the reaction of the F⁻ anion with SiH(GeH3)2–OH (model compound for SiGe) that cleaves the Si–O linkage in water (explicit solvation by 3 further H2O, 1 mol dm⁻³ etchant, by an associative mechanism) was studied in ωB97M-V/SMD//B3LYP-D4 (remark: this method missed its lab check), where its relative Gibbs energy of the pre-reactive complex (25 °C, separated reactants as zero) equals 19.8 kJ mol⁻¹, its relative Gibbs energy of TS1 (Si-F formation, 25 °C, separated reactants taken as zero) equals 37.1 kJ mol⁻¹, its G(adduct intermediate) − G(separated reactants) at 25 °C equals 23.8 kJ mol⁻¹ and its free energy of the product complex with respect to the isolated reactants at 25 °C equals 88.6 kJ mol⁻¹.

Within LC-ωPBE-D3(BJ)/SMD//B3LYP-D4, W–N bond breaking by HF2⁻(aq) in the WO2(OH)-NHWO2OH cluster model of an oxidized W nitride surface (microsolvated by 3 extra waters, 1 mol/L etchant, metal binds the entering ligand first) (remark: this method missed its lab check; includes the metal's uptake of water; the metal may hold too few waters; forms with a further bridge, which can be much lower, were left out) is found to have a relative Gibbs energy of the pre-reactive complex (25 °C, separated reactants as zero) of -60.7 kJ mol⁻¹, a G(TS1) − G(separated reactants) for W–F bond formation with H transfer at 25 °C of -41.3 kJ mol⁻¹, a relative Gibbs energy ΔG of the intermediate (bond uncleaved, incoming non-water group bound to the metal, 25 °C, separated reactants as zero) of -95.6 kJ mol⁻¹, a G_rel(TS2) at 25 °C (W–N bond rupture, isolated reactants = 0) of -61.4 kJ mol⁻¹ and a free energy of the product complex with respect to the isolated reactants at 25 °C of -169.0 kJ mol⁻¹.

the aqueous cleavage of the Ge-Si bond of GeH(OH)2-SiH3 (a cluster model of SiGe) by water (helped by H3PO4) (3 further explicit waters, etchant at 1 mol/L, direct path with no adduct) was studied in ωB97M-V/SMD//B3LYP-D4 (remark: this method missed its lab check), where its relative Gibbs energy of the pre-reactive complex (25 °C, separated reactants as zero) equals 11.9 kJ mol⁻¹, its Gibbs free energy ΔG of transition state 1 (where Ge–O forms, Ge–Si breaks and H is transferred) relative to the reactants at infinite separation at 25 °C equals 163.4 kJ mol⁻¹, its ΔG of the intermediate vs. separated reactants (bond broken, new group bound to the center, 25 °C) equals 151.2 kJ mol⁻¹, its TS2 free energy vs. free reactants (2 H transfers, 25 °C) equals 165.7 kJ mol⁻¹ and its free energy of the product complex with respect to the isolated reactants at 25 °C equals -15.2 kJ mol⁻¹.

Within LC-ωPBE-D3(BJ)/SMD//B3LYP-D4, the aqueous cleavage of the Si-O bond of Si(CH3)(OH)2-OSiH3 (a cluster model of a low-k organosilicate) by HF2⁻ (4 further explicit waters, etchant at 1 mol/L, associative path) (remark: this method missed its lab check) is found to have a relative Gibbs energy of the pre-reactive complex (25 °C, separated reactants as zero) of 12.9 kJ mol⁻¹, a relative Gibbs energy of TS1 (Si-F formation, 25 °C, separated reactants taken as zero) of 55.2 kJ mol⁻¹, a G(adduct intermediate) − G(separated reactants) at 25 °C of 53.6 kJ mol⁻¹, a Gibbs free energy of TS2 (Si–O bond cleavage with H transfer) relative to the separated reactants at 25 °C of 60.1 kJ mol⁻¹ and a free energy of the product complex with respect to the isolated reactants at 25 °C of 23.8 kJ mol⁻¹.

the aqueous cleavage of the Si-N bond of Si(CH3)3-NHSiH3 (a cluster model of SiCN) by HF with HCl (3 further explicit waters, etchant at 1 mol/L, its parts already together, direct path with no adduct) was studied in ωB97M-V/C-PCM//B3LYP-D4 (remark: this method missed its lab check), where its relative Gibbs energy of the pre-reactive complex (25 °C, separated reactants as zero) equals -17.5 kJ mol⁻¹, its transition-state free energy at 25 °C for silicon–fluorine bond formation, silicon–nitrogen bond cleavage and 2 hydrogen transfers, referenced to infinitely separated reactants equals 21.1 kJ mol⁻¹ and its free energy of the product complex with respect to the isolated reactants at 25 °C equals -69.8 kJ mol⁻¹.

Within DLPNO-CCSD(T)/CBS//B3LYP-D4 plus ωB97M-V/SMD solvation, aqueous OH⁻ cleaving the Si-Si bond of Si(NH2)3-SiH3 (silicon-rich nitride, cluster model) (explicit solvation by 3 further H2O, 1 mol dm⁻³ etchant, by an associative mechanism) (remark: this method missed its lab check) is found to have a relative Gibbs energy of the pre-reactive complex (25 °C, separated reactants as zero) of 34.1 kJ mol⁻¹, a relative Gibbs energy of TS1 (Si-O formation, 25 °C, separated reactants taken as zero) of 62.7 kJ mol⁻¹, a ΔG(INT1, adduct) at 25 °C relative to separated reactants of 25.8 kJ mol⁻¹, a free energy of the second transition state (Si–Si bond breaking) with respect to the isolated reactants at 25 °C of 36.3 kJ mol⁻¹, a ΔG of the second intermediate vs. separated reactants (bond broken, new group bound to the center, 25 °C) of -14.2 kJ mol⁻¹ and a G(TS3, H transfer) − G(isolated reactants) at 25 °C of -2.4 kJ mol⁻¹.

Within LC-ωPBE-D3(BJ)/SMD//B3LYP-D4, Zr–O bond scission in aqueous Zr(OH)3-OZr(OH)3, a molecular model of ZrO2, by H2O with the aid of NH3 (3 additional explicit water molecules, 1 M etchant, hydrolysis) (remark: this method missed its lab check; includes the metal's uptake of water; the metal may hold too few waters; forms with a further bridge, which can be much lower, were left out) is found to have a relative Gibbs energy of the pre-reactive complex (25 °C, separated reactants as zero) of -94.3 kJ mol⁻¹ and a free energy of the product complex with respect to the isolated reactants at 25 °C of -48.3 kJ mol⁻¹.

Within LC-ωPBE-D3(BJ)/SMD//B3LYP-D4, the SiH2(OH)-GeH3 + HF2⁻ + NH4⁺ reaction (aqueous, Si-Ge cleavage, SiGe cluster model) (associative route in 1 M pre-associated etchant with 3 extra explicit solvent waters) (remark: this method missed its lab check) is found to have a relative Gibbs energy of the pre-reactive complex (25 °C, separated reactants as zero) of 20.3 kJ mol⁻¹, a free energy of TS1 with respect to the isolated reactants at 25 °C (Si–F formation with 2 H transfers) of 52.6 kJ mol⁻¹, a ΔG(INT1, adduct) at 25 °C relative to separated reactants of 40.0 kJ mol⁻¹, a G_rel(TS2) at 25 °C (Si–Ge bond rupture, isolated reactants = 0) of 70.0 kJ mol⁻¹, a ΔG of the second intermediate vs. separated reactants (bond broken, new group bound to the center, 25 °C) of 60.1 kJ mol⁻¹ and a free energy of the third transition state (3 hydrogen transfers) relative to the isolated reactants at 25 °C of 57.3 kJ mol⁻¹.

solution-phase oxidation of the Ge-Ge linkage of GeH2(OH)-GeH3 (a molecular cluster representing germanium) by H2O2 together with HCl in water (extra explicit H2O: 3, etchant: 1 M and preassociated, oxidation: multistep) was studied in ωB97M-V/SMD//B3LYP-D4 (remark: this method missed its lab check), where its relative Gibbs energy of the pre-reactive complex (25 °C, separated reactants as zero) equals 13.6 kJ mol⁻¹, its ΔG(INT1, adduct) at 25 °C relative to separated reactants equals 13.4 kJ mol⁻¹, its ΔG of TS2 vs. separated reactants (H transfer, 25 °C) equals 22.5 kJ mol⁻¹, its ΔG of the second intermediate vs. separated reactants (adduct, 25 °C) equals 20.0 kJ mol⁻¹ and its free energy of the product complex with respect to the isolated reactants at 25 °C equals -371.5 kJ mol⁻¹.

neutral Zr–O bond hydrolysis in Zr(OH)3–OZr(OH)3 (ZrO2 cluster model) in water (hydrolysis route, +1 explicit H2O, neat water) was studied in r2SCAN-D4/SMD//B3LYP-D4 (remark: this method missed its lab check; includes the metal's uptake of water; the metal may hold too few waters; forms with a further bridge, which can be much lower, were left out), where its relative Gibbs energy of the pre-reactive complex (25 °C, separated reactants as zero) equals -33.4 kJ mol⁻¹, its Gibbs energy of the activated complex for zirconium–oxygen bond rupture minus that of the isolated reactants at 25 °C equals 15.8 kJ mol⁻¹ and its free energy of the product complex with respect to the isolated reactants at 25 °C equals 12.9 kJ mol⁻¹.

the reaction SiF3-OAl(OH)2(H2O) + HF2⁻ (aqueous Si–O cleavage, Al silicate cluster model) (explicit solvation by 3 further H2O, 1 mol dm⁻³ etchant, by an associative mechanism) was studied in LC-ωPBE-D3(BJ)/SMD//B3LYP-D4 (remark: this method missed its lab check; includes the metal's uptake of water; the metal may hold too few waters; forms with a further bridge, which can be much lower, were left out), where its relative Gibbs energy of the pre-reactive complex (25 °C, separated reactants as zero) equals -12.3 kJ mol⁻¹, its relative Gibbs energy of TS1 (Si-F formation, 25 °C, separated reactants taken as zero) equals 2.2 kJ mol⁻¹, its ΔG(INT1, adduct) at 25 °C relative to separated reactants equals -27.1 kJ mol⁻¹, its ΔG of the second intermediate vs. separated reactants (adduct, 25 °C) equals -20.9 kJ mol⁻¹, its relative Gibbs energy of transition state 3 (Si-F formation and 2 H transfers, separated reactants = 0, 25 °C) equals 3.9 kJ mol⁻¹ and its free energy of adduct intermediate IM3 with respect to the isolated reactants at 25 °C equals -49.0 kJ mol⁻¹.

the aqueous oxidation of the Si-As bond of SiH2(OH)-AsH2 (a cluster model of arsenic-doped silicon) by H2O2 with F⁻ (3 further explicit waters, etchant at 1 mol/L, its parts already together, multistep oxidation) was studied in ωB97M-V/SMD//B3LYP-D4 (remark: this method missed its lab check), where its relative Gibbs energy of the pre-reactive complex (25 °C, separated reactants as zero) equals 12.7 kJ mol⁻¹, its relative Gibbs energy of TS1 (Si-F formation, 25 °C, separated reactants taken as zero) equals 37.7 kJ mol⁻¹, its ΔG(INT1, adduct) at 25 °C relative to separated reactants equals 17.5 kJ mol⁻¹, its G_rel(TS2) at 25 °C (Si–As bond rupture, isolated reactants = 0) equals 21.1 kJ mol⁻¹, its ΔG of the second intermediate vs. separated reactants (bond broken, new group bound to the center, 25 °C) equals 11.7 kJ mol⁻¹ and its Gibbs energy of the third transition state relative to the separated reactants (As-O forms, O-O breaks and 2 H transfers, 25 °C) equals 71.4 kJ/mol.

aqueous-phase H3PO4 attack cleaving the Mo–N linkage of the MoO2(OH)-NHMoO2OH cluster representing an oxidized molybdenum nitride surface (microsolvated by 3 extra waters, 1 mol/L etchant, metal binds the entering ligand first) was studied in LC-ωPBE-D3(BJ)/SMD//B3LYP-D4 (remark: this method missed its lab check; includes the metal's uptake of water; the metal may hold too few waters; forms with a further bridge, which can be much lower, were left out), where its relative Gibbs energy of the pre-reactive complex (25 °C, separated reactants as zero) equals -13.4 kJ mol⁻¹, its relative Gibbs energy of TS1 (Mo-O formation, 25 °C, separated reactants taken as zero) equals -9.7 kJ mol⁻¹, its ΔG of the first intermediate (bond unbroken, new non-aqua ligand on the metal) vs. separated reactants at 25 °C equals -22.5 kJ mol⁻¹, its G(INT2) − G(separated reactants) at 25 °C (bond intact, new non-aqua ligand on the metal) equals -51.6 kJ mol⁻¹ and its free energy of the product complex with respect to the isolated reactants at 25 °C equals -82.2 kJ mol⁻¹.

Within PBE0-D3(BJ)/SMD//B3LYP-D4, the aqueous oxidation of the Si-Si bond of Si(SiH3)2F-SiH3 (a cluster model of silicon) by H2O2 with F⁻ (3 further explicit waters, etchant at 1 mol/L, its parts already together, multistep oxidation) (remark: this method missed its lab check) is found to have a relative Gibbs energy of the pre-reactive complex (25 °C, separated reactants as zero) of 8.3 kJ mol⁻¹, a G(TS1) − G(separated reactants) for Si–O bond formation with H transfer at 25 °C of 30.0 kJ mol⁻¹, a G(adduct intermediate) − G(separated reactants) at 25 °C of 27.1 kJ mol⁻¹, a ΔG‡ of TS2 measured from the separated reactants at 25 °C (Si–O formation with Si–Si and O–O scission and 2 H transfers) of 35.6 kJ mol⁻¹ and a free energy of the product complex with respect to the isolated reactants at 25 °C of -490.9 kJ mol⁻¹.

Within ωB97M-V/C-PCM//B3LYP-D4, HF together with H3O⁺ cleaving the Si–H bond of Si(SiH3)2(OH)–H in water, a silicon cluster model (associative route in 1 M pre-associated etchant with 3 extra explicit solvent waters) (remark: this method missed its lab check) is found to have a relative Gibbs energy of the pre-reactive complex (25 °C, separated reactants as zero) of 28.3 kJ mol⁻¹, a free energy of TS1 with respect to the isolated reactants at 25 °C (Si–F formation with 2 H transfers) of 36.8 kJ mol⁻¹, a G(adduct intermediate) − G(separated reactants) at 25 °C of 16.3 kJ mol⁻¹, a G_rel of TS2 (Si-H scission, 2 H transfers, T = 25 °C, isolated reactants as zero) of 70.2 kJ mol⁻¹ and a free energy of the product complex with respect to the isolated reactants at 25 °C of -70.6 kJ mol⁻¹.

Within PBE0-D3(BJ)/SMD//B3LYP-D4, the rupture of the Si–Si bond in SiH(OH)2-SiH3 (a cluster representing silicon) on acid hydrolysis with H3O⁺ in aqueous medium (1 M etchant, +3 explicit H2O, direct reaction, no adduct formed) (remark: this method missed its lab check; probably too high, as the hydronium must stay beside the bond) is found to have a relative Gibbs energy of the pre-reactive complex (25 °C, separated reactants as zero) of 22.7 kJ mol⁻¹, a relative free energy of the TS (Si-O formation, Si-Si cleavage and 3 H transfers, separated reactants = 0, 25 °C) of 139.5 kJ mol⁻¹ and a free energy of the product complex with respect to the isolated reactants at 25 °C of -58.7 kJ mol⁻¹.